First-principles data

| Crystal | Method | Remark | Minimum adatom–Ta distance at the TS of the lowest-barrier hop [angstrom] | Adatom height at the transition state of the easiest hop, relative to the clean surface's outermost atom [angstrom] | net Bader charge at the saddle point of the lowest-energy hopping path [e] | Absolute Hirshfeld spin moment of the adatom at the saddle point of the easiest hop [μB] |
|---|---|---|---|---|---|---|
| a single W adatom on Ta(110) with Mg in a quarter of its top layer | r2SCAN+rVV10 | the added element's arrangement is assumed | 2.35 | 1.27 | -0.85 | 1.43 |